We ran DFT (PBE) on ordered TaSi0.5Ge0.5 (Pmmm, No. 47) and found that its volume is 16.5 Å³ per atom.